{"formula": "AgMg2AlTe4", "sg": "I-42m", "xc": "r2SCAN+rVV10 with HSE06 band edges", "Fermi-level limit for hole doping measured upward from the top of the valence band [eV]": 0.62, "n-type Fermi-level limit below the conduction band edge [eV]": 1.09}
{"formula": "ScAl3N4", "sg": "Cm, no. 8", "xc": "r2SCAN with HSE06 band edges", "remark": "only lower bounds", "Fermi-level limit for hole doping measured upward from the top of the valence band [eV]": 0.82, "n-type Fermi-level limit below the conduction band edge [eV]": -0.21}
{"formula": "weberite-type Ca2Sb2O7", "xc": "r2SCAN with HSE06 band edges", "Fermi-level limit for hole doping measured upward from the top of the valence band [eV]": 0.97, "n-type Fermi-level limit below the conduction band edge [eV]": -0.53}
{"formula": "ZnPtF6", "sg": "R-3, no. 148", "xc": "r2SCAN with HSE06 band edges", "remark": "only lower bounds", "Fermi-level limit for hole doping measured upward from the top of the valence band [eV]": -0.78, "n-type Fermi-level limit below the conduction band edge [eV]": 0.46}